Simulation summary

Formula, Case, Method, Remark, NQCC C_Q for Ga-71 [MHz], Quadrupolar asymmetry
amorphous InGaZnO4 of low density (5.24 g/cm³), "Ga atom (bonded to 4 O; 3.77 Å from the defect) at an O vacancy (charge +2; the missing O was bonded to 2 Ga and 1 Zn; nearest metals Ga at 1.8 Å, Ga at 2.0 Å, Zn at 2.3 Å, Zn at 3.0 Å and Zn at 3.7 Å)", r2SCAN, such values missed their lab check; a learned potential made the glass; includes a lasting rearrangement of the glass, -18.0, 0.62